{"compound": "AcAg2BSe3S", "space_group": "P1", "method": "GGA-PBEsol", "remark": "without LO-TO splitting", "ω_max(Γ) [cm-1]": 643}
{"compound": "NaTlCdSe2", "space_group": "C2/m", "system": "on the lattice of NaTlCdTe2", "method": "GGA-PBEsol", "remark": "without LO-TO splitting", "ω_max(Γ) [cm-1]": 156}
{"compound": "NaFePb2O6", "space_group": "R3", "method": "GGA-PBEsol", "remark": "doubtful; without LO-TO splitting", "ω_max(Γ) [cm-1]": 584}
{"compound": "Ge4MgSSe4", "space_group": "R3m", "method": "r²SCAN", "remark": "without LO-TO splitting", "ω_max(Γ) [cm-1]": 329}
{"compound": "Ag2Zn", "space_group": "I4/mmm", "system": "+2.4% biaxial strain in the (100) plane, other dimensions held", "method": "GGA-PBEsol", "remark": "without LO-TO splitting", "ω_max(Γ) [cm-1]": 155}
{"compound": "ordered Zr0.5Ti0.5Ta2Mo3", "space_group": "C2/m", "method": "r²SCAN", "remark": "without LO-TO splitting", "ω_max(Γ) [cm-1]": 249}
{"compound": "MoFe8", "space_group": "I4/mmm", "method": "r²SCAN", "remark": "doubtful; without LO-TO splitting", "ω_max(Γ) [cm-1]": 315}
{"compound": "CdY2Ag", "space_group": "Fm-3m", "method": "PET-OMAD-S (machine-learned potential)", "remark": "without LO-TO splitting", "ω_max(Γ) [cm-1]": 148}
{"compound": "TaNbAsN", "space_group": "Pmm2", "method": "GGA-PBEsol", "remark": "without LO-TO splitting", "ω_max(Γ) [cm-1]": 514}
{"compound": "Pt3Te2", "space_group": "R32", "method": "HSE06", "remark": "without LO-TO splitting", "ω_max(Γ) [cm-1]": 186}
{"compound": "GaAl2BN4", "space_group": "I-4", "method": "SOGGA", "remark": "without LO-TO splitting", "ω_max(Γ) [cm-1]": 792}
{"compound": "Mg3Sc4Al", "space_group": "P4/mmm", "method": "MACE-MPA-0 (machine-learned potential)", "remark": "without LO-TO splitting", "ω_max(Γ) [cm-1]": 263}